V3As2 (P4/m), As and V on each other's sites, charge: 0 / r2SCAN / formation energy of a pair of neighbouring anti-site defects: 4.21 eV
Mg23Al30 (R-3), (10-11) surface, ending in Mg over Al / r2SCAN / electron work function: 3.71 eV
kesterite Cu2ZnSnS4 (110), top layer CuSnS2, then S and, on the other side, top layer S, then CuZn / r2SCAN / avg. surface energy γs: 0.58 J m⁻² / isotropic part of the mean tensile surface stress: 0.4 N/m
BaNiO3-type BaZrSe3 (20-21), top layer Se (out of BaSe3), then BaSe (out of BaSe3) and Zr and, on the other side, top layer 2 Se (out of BaSe3), then Zr, BaSe2 (out of BaSe3) and Zr / r2SCAN+rVV10 / avg. surface energy γs: 0.47 J m⁻² / isotropic part of the mean tensile surface stress: 0.6 N/m
Dy3CuGeS7 (10-10) (#173), top layer half a layer of Cu, then 2 S, from the bulk band edges / HSE06 (remark: 4f levels left out) / E_vac − E_VBM: 6.12 eV
NbNiP (#62), dilute-limit Ga incorporation / r2SCAN (remark: it replaces P) / enthalpy of solution at saturation: 0.38 eV / solute-induced volume change: 3.8 Å³ per solute atom
Ir4Ge5 (001) (#116), top layer half a layer of IrGe2, then Ir / r2SCAN / theoretical surface band gap: 0.00 eV
Nb3Au (Pm-3n), (110) surface, ending in half a plane of Au over Nb / r2SCAN / out-of-plane displacement of outer gold atoms (positive away from the slab centre): -0.21 Å